Crystal  Space group  System  Theory  Remark  a_iso(²⁷Al) [MHz]  Axial part b of the aluminum-27 hyperfine interaction (A∥ = A_iso + 2b) [MHz]
wurtzite AlN  -  Zr incorporated on the Al sublattice paired with C incorporated on the N sublattice (Zr_Al–C_N), charge +1, spin 1/2, about C3v symmetry, nucleus: Al with 4 N at 1.89 Å, 4.26 Å from the atom with the most spin, mean of 6 alike  HSE06 hybrid DFT  the isotropic part lacks core polarization  0.12  0.54
α-Al₂O₃  R3̄c, rhombohedral  Si incorporated on the Al sublattice paired with C incorporated on the O sublattice (Si_Al–C_O), charge +1, spin 1, about C1 symmetry, nucleus: Al with 5 O at 1.83 to 2.03 Å and 1 C at 2.14 Å, 2.14 Å from the atom with the most spin  DD-PBE0 on HSE06 geometries  the isotropic part lacks core polarization  16.3  4.09